Simulation summary

At the HSE06 level, interstitial carbon (C_i) in aluminium nitride (net spin 1 μB at charge -1 and 0 μB at charge -2, in a metastable form at charge -1) (remark: such values missed their lab check) shows a photoluminescence linewidth at 0 K for recombination of a valence-band hole with the defect in charge state -2 of 0.61 eV.
At the PBEsol level, a 2-atom molybdenum nucleus on the surface of monolayer WSe2 (lowest form found, unreacted with the surface) (remark: the same calculation in r2SCAN+rVV10 missed its lab check; rests on an intact structure that is metastable against reacting with the surface) shows a cluster binding energy per atom vs. separated adatoms on the surface (positive = bound) of 1.92 eV, an energy required to detach a single atom from the cluster onto the bare surface as an isolated adatom of 3.83 eV, a formation energy per metal atom (reference: bulk metal) of 4.25 eV and a per-atom atomisation energy of the adsorbed cluster into gas-phase atoms, leaving the clean slab of 2.87 eV.
According to r²SCAN, a Si dangling bond (backed by two Si and one Ge, a centre of the Pb family) near the interface of SiO2 on strained Si0.75Ge0.25(001), lattice-matched in-plane to Si (0.9 Å into the Si0.75Ge0.25 from interface 1, total charge 0, reaction: Si• + H2O → Si-OH + H) (remark: one path at one site in one model; the released atom ends up bonded, not free; not checked against measurements) has an energy of the initial state with respect to the neutral dangling bond plus free H2O of -0.31 eV and a ΔETS vs. DB⁰ + H2O(g) of 0.68 eV.
At the r2SCAN+rVV10 level, a freestanding (100)-oriented nonpolar Pbcn ZrO2 thin film with a thickness of 6 cation layers (indexed on a 5.0 × 5.6 × 5.2 Å cell, at +1.5% biaxial strain, bare) (remark: not checked against measurements; the Pbcn crystal isn't quite a minimum) shows a surface energy σ (mean of both faces, relative to the equally strained crystal) of 2.12 J/m2, an energy with respect to strain-free monoclinic bulk (P21/c) of 807.8 meV per cation and a magnitude of the vacuum potential step across the slab of 0.00 eV.
According to r²SCAN, an O atom (bonded to 4 Zn; 3.55 Å from the defect) at interstitial H (charge +1; as a hydroxyl; nearest metals Zn at 2.3 Å, Zn at 2.4 Å, Zn at 2.5 Å, Zn at 2.6 Å and Zn at 2.7 Å) in amorphous In-Zn mixed oxide with a molar In-to-Zn ratio of 1:3 (remark: not checked against measurements; a learned potential made the glass; without the cell's charged background, about 0.2 eV higher per unit of positive charge; with the core hole its sign may differ) has an initial-state O 1s core-level binding energy shift relative to the O average in the defect-free film of 0.04 eV and an O 1s binding energy shift in the initial-state approximation, relative to the same atom without the defect of 0.11 eV.
According to CCSD(T)//ωB97X-D3(BJ), the gas-phase dissociation BH(OEt) → B(OEt) + H (remark: not checked against measurements) has a bond dissociation energy at 0 K of 2.30 eV.
According to HSE06 on r2SCAN+rVV10 geometries, hafnium substituted on the zirconium site at the 180° domain wall on (100) in ferroelectric Pca2_1 ZrO2 (with the tetragonal pattern reversed and the polar layers in register, charge 0, defect at (0, 0, 0) of the non-polar parent's cell, one defect per 51 Å² of wall) (remark: not checked against measurements) has a defect–wall interaction energy, with attraction counted as positive of 0.004 eV and a magnitude of the defect energy difference between the two domains of 0.000 eV.
At the ωB97X-D3(BJ) level, gaseous GaH(NEtMe) (name: (ethylmethylamido)hydridogallium) shows a distance from the gallium centre to a ligand hydrogen atom of 1.599 angstrom, a Ga–N distance of 1.837 angstrom and an angle H-Ga-N of 114 °.
At the ωB97M-V//ωB97X-D3(BJ) level, the gas-phase dissociation TeMe(SiH3) → TeMe + SiH3 (remark: not checked against measurements) shows a bond dissociation energy at 0 K of 2.59 eV.
At the RPBE level, Al-substituting Mg at the [001] symmetric tilt Σ5 (310) grain boundary in CsCl-type NiAl (one solute atom per 0.78 nm²) (remark: not checked against measurements) shows a minimum segregation energy over all sites, relative to a substitutional site in bulk NiAl (negative if bound) of -0.37 eV.
According to rev-vdW-DF2, the surface step NbF* + H* → Nb* + HF* over Si-terminated NbSi2(10-12) (remark: this method missed its lab check; only an estimate, as no saddle converged; the top lies below the separated reactants or products) has an activation barrier with respect to the separately adsorbed reactants of 2.31 eV.
According to LDA, wurtzite AlN co-doped with Ca (4.17% of cation sites) and Si (4.17% of cation sites) (stress-free, one quasi-random Al44Ca2Si2N48 cell) has a static dielectric constant in the c-plane, strain-clamped of 8.32 and an εzz (static, z ∥ c) at constant strain of 9.86.
According to HSE06 (relaxed in HSE06), O at an interstitial site in amorphous In-Ga oxide (In:Ga = 2:1 at. ratio) (at a site where it rests at charge 0 as a peroxide ion, with O bonded to In at 2.12 Å, In at 2.19 Å, and O bonded to In at 2.22 Å, In at 2.25 Å, In at 2.35 Å) (remark: a learned potential made the glass; not checked against measurements, and a related check on crystals missed; one site in one model) has an effective electron correlation energy (U) of -1.39 eV.
At the ωB97M-V//ωB97X-D3(BJ) level, the gas-phase dissociation Ta(NtBu)(NEtMe)⁺ (rearranged) → Ta(NtBu) + NEtMe⁺ (rearranged) (remark: not checked against measurements) shows a reaction energy for dissociation at 0 K of 2.98 eV.
According to r2SCAN+rVV10//rev-vdW-DF2, the reaction 2 Ru(s) + Si2H6(g) → 2 RuSi(s) + 3 H2(g) (remark: not checked against measurements) has an E_elec(products) − E_elec(reactants) of -3.13 eV, a Gibbs reaction energy at 200 °C, all gases at 1 bar each of -4.13 eV, a Gibbs reaction energy at 300 °C, all gases at 1 bar each of -4.31 eV and a Gibbs reaction energy at 400 °C, all gases at 1 bar each of -4.50 eV.
At the HSE06 on r2SCAN geometries level, an O atom (bonded to 2 Ga and 1 Zn; 2.88 Å from the defect) at an O vacancy holding one H (charge +1; as H on metal; the missing O was bonded to 1 In, 1 Ga and 1 Zn; nearest metals Ga at 1.7 Å, Zn at 1.9 Å, In at 2.9 Å, Zn at 3.5 Å and Ga at 3.5 Å) in amorphous oxide with a metal composition of In:Ga:Zn = 1:2:1 (remark: such values missed their lab check; a learned potential made the glass; includes a lasting rearrangement of the glass) shows a ¹⁷O C_Q of 4.85 MHz.
According to ωB97M-V//r2SCAN+rVV10, the reaction HfBr3* + F* → HfFBr3(g) at the added Hf atom (originally bonded to 6 F) on HfF4(100) with one added HfF4 unit (1.52 nm² cell) (remark: not checked against measurements) has an E_des of the etch product of 1.93 eV.
According to rev-vdW-DF2, the sublimation 1/2 Al2(C5H9O2)2(C4H9)4(s) → AlC13H27O2(g) (C5H9O2 has SMILES [O-]CC1CCCO1, C4H9 has SMILES [CH2-]C(C)C) (molecular crystal, space group P-1, 1 formula unit per primitive cell) (remark: this method missed its lab check on differences between like compounds; this functional's sublimation energies depend on the pseudopotentials) has a ΔE_sub (static, no vibrations) of 173.6 kJ mol⁻¹ and an enthalpy of sublimation at 298 K, estimated as the static sublimation energy minus 2RT of 168.6 kJ mol⁻¹.
At the ωB97M-V//ωB97X-D3(BJ) level, the gas-phase ion-pair formation e⁻ + BMe2(iPr) → BMe2⁺ + iPr⁻ + e⁻ (remark: not checked against measurements) shows a 0 K thermochemical limit for the reaction of 10.29 eV.
According to one-shot HSE06 on r2SCAN+rVV10 orbitals and geometries, a suspended 8-cation-layer-thick TiO2 membrane cut parallel to the (100) plane of anatase (I41/amd) (2×1 cell, with 2 NH3 taken up on each face per 72 Å² cell) (remark: not checked against measurements; sensitive to the arrangement of H; one-shot gaps come out too wide in this compound; the k-mesh can miss a band edge) has a χ (mean of both faces) of 2.55 eV and a calculated bandgap (counting any surface states) of 4.36 eV.
According to r2SCAN+rVV10, SiHCl3 adsorbed on bare CoSi2(111), ending in a Si-Co-Si trilayer (coverage 0.91 per nm², intact) (remark: at best metastable, as a reacted form is lower in r2SCAN+rVV10) has a Bader charge on the adsorbate (net, positive for electron loss) of -0.04 e and an adsorption-induced work function change of -0.34 eV.
According to r2SCAN with HSE06 band edges, Ni on Si's site in diamond cubic Si (Fd-3m) (remark: unreliable, as a larger cell changes the relaxation energy greatly; this method missed its lab check on levels) has a ⟨ħω⟩ (h⁺ capture, initial q = -1) of 36 meV.
According to r²SCAN, an O atom (bonded to 4 In; 3.76 Å from the defect) at an O vacancy (charge 0; the missing O was bonded to 3 In; nearest metals In at 1.7 Å, In at 2.0 Å, In at 2.6 Å, Zn at 3.3 Å and In at 3.6 Å) in amorphous oxide with a metal composition of In:Ga:Zn = 3:1:1 (remark: not checked against measurements; a learned potential made the glass; with the core hole its sign may differ) has an initial-state O 1s core-level binding energy shift relative to the O average in the defect-free film of 0.18 eV and an O 1s binding energy shift in the initial-state approximation, relative to the same atom without the defect of 0.09 eV.
At the LDA level, polar o-ZrO2 with 3.12% of the cations replaced by Ba and 1.56% of the O sites left vacant as compensation ((001) film at +1% biaxial strain, one quasi-random Zr31BaO63 cell, single domain, axis 1 the long one and 3 along the polarization as counted from fluorite) (remark: not checked against measurements) shows an elastic tensor component C11 of 344 GPa, an elastic tensor component C22 of 348 GPa, an elastic tensor component C33 of 335 GPa, an elastic tensor component C23 of 112 GPa, an elastic tensor component C13 of 108 GPa and an elastic tensor component C12 of 127 GPa.
According to ωB97X-D3(BJ), gaseous Co(acac)⁺ (quartet, cation of: (acetylacetonato)cobalt) has an E_ZPE of 3.089 eV.
According to PBE0-D3(BJ) on r2SCAN+rVV10 geometries, one NH3 molecule in OSG (SiCOH) with two methyl groups per three Si atoms (modeled as Si27C18O45H54) (remark: not checked against measurements; the glass is a bond-switching model) has a solution energy at the most stable site (relative to the free gas, negative if bound, median of 5 cells) of -0.38 eV.
At the HSE06-D3(BJ)//r2SCAN+rVV10 level, the reaction In-O-H* + HfCl4 → In-O-HfCl3* + HCl (next cycle's ligand exchange; following O-H* + InMe3 → O-InMe2* + CH4 and then O-InMe2* + H2O → O-InMe(OH)* + CH4 and then O-InMe(OH)* + H2O → O-In(OH)2* + CH4; the grafted In is bonded to one O and one OH of the surface) on hydroxylated (101) surface of α-cristobalite SiO2, 4.9 OH nm⁻², all single silanols (1.63 nm² cell) (remark: not checked against measurements) shows an adsorption energy prior to reaction, negative for binding of -2.10 eV, a ΔE_rxn from the separated reactants to the separated products of -0.54 eV, a reaction energy from separated reactants to separated products, best site found of -0.72 eV, an E(adsorbed products) − E(separated reactants), before desorption of -0.84 eV and an energy of desorption of the gaseous product of 0.30 eV.
According to transition-state theory with Eckart tunneling on PW6B95-D3(BJ)//ωB97X-D3(BJ), the gas-phase reaction SiCl3(CH2CH2CH3) + Si(O)(OSiH3)3 → SiCl3(CH2CHCH3) + Si(OH)(OSiH3)3 (second reactant: a molecular model of a non-bridging oxygen, which is an Si-O radical; surface modeled: silica) (remark: not checked against measurements; a lower saddle may exist; overstated, as the saddle lies below the reactants) has a log10 k at 100 °C (high-pressure limit, k in cm³ molecule⁻¹ s⁻¹) of -13.7, a log10 k at 200 °C (high-pressure limit, k in cm³ molecule⁻¹ s⁻¹) of -14.5, a log10 k at 300 °C (high-pressure limit, k in cm³ molecule⁻¹ s⁻¹) of -15.0 and a log10 k at 400 °C (high-pressure limit, k in cm³ molecule⁻¹ s⁻¹) of -15.3.
At the harmonic transition-state theory on rev-vdW-DF2 level, the surface reaction Ru(TMM)(CO)3(ads) → Ru(CO)3(ads) + TMM(ads) on Ru(0001) (tmm: trimethylenemethane) (remark: this method missed its lab check on barriers; DFT didn't follow the whole path) shows a log10 of the forward rate coefficient in s⁻¹ at 200 °C of 8.4, a log10 of the forward rate coefficient in s⁻¹ at 300 °C of 9.1, a log10 of the forward rate coefficient in s⁻¹ at 400 °C of 9.6, a log10 of the site-normalized backward rate constant in s⁻¹ at unit coverages, 300 °C of -0.4 and a log10 of the probability of reaction per surface impingement from the gas at 300 °C of 0.0.
According to r2SCAN + transition-state theory with r2SCAN vibrations, the V atom adsorbed on the Al-terminated (101) surface of D0_22 Al3V (ideal cut, lowest-energy termination) (remark: this method missed its lab check on pure metals' adatoms; its lowest form is V on Al's site plus Al adatom; a lower path may exist; uses lower magnetic states in which it wasn't relaxed; this ideal face wouldn't be stable in equilibrium) has a log₁₀(D⊥ / cm² s⁻¹) of the defect at 300 °C, perpendicular to [010] of -22.0, a log10 of the surface diffusion coefficient for mass transport times layer thickness, δD_s in cm³/s, at 100 °C across [010] for the stoichiometric crystal of -44.1, a log10 of the surface diffusion coefficient for mass transport times layer thickness, δD_s in cm³/s, at 300 °C across [010] for the stoichiometric crystal of -31.8 and a log10 of the surface diffusion coefficient for mass transport times layer thickness, δD_s in cm³/s, at 400 °C across [010] for the stoichiometric crystal of -28.4.
According to r2SCAN+rVV10, monoclinic ZrO2 of space group P21/c doped with Al (12.5% of cation sites) and Ge (6.25% of cation sites), compensated by vacancies on 3.12% of O sites (stress-free, one quasi-random Zr26Al4Ge2O62 cell) (remark: not checked against measurements) has a pseudocubic lattice parameter, shortest axis of 5.099 angstrom, a bpc (apc ≤ bpc ≤ cpc) of 5.111 angstrom and a largest of the three pseudocubic cell lengths of 5.301 angstrom.
According to ωB97M-V/C-PCM//B3LYP-D4, the aqueous reaction Si(OH)2NH(SiH2NH) (ring cluster model of silicon nitride) + H3O⁺ with acid hydrolysis of the Si–N bond at Si(OH)2-NH (3 further explicit waters, etchant at 1 mol/L, associative path) (remark: this method missed its lab check; in ωB97M-V/SMD it lies below a neighboring minimum, so is no barrier from that side) has a ΔG‡ of the second TS (Si–N scission with H transfer, 25 °C) measured from the separated reactants of -34.6 kJ mol⁻¹.